First-principles data

r2SCAN+rVV10 gives one Kr atom in amorphous SiOC (9 at.% C, no H, modeled as Si42C10O64) (at one cell's lowest site, centred 3.46 Å from the nearest atom of the undisturbed glass, closest contacts Kr to O 3.47 Å and Kr to O 3.61 Å) (remark: not checked against measurements; the glass is a bond-switching model) a solution energy (relative to the free gas, negative if bound) of -0.32 eV and a ZPE term in the dissolution energy of 0.00 eV.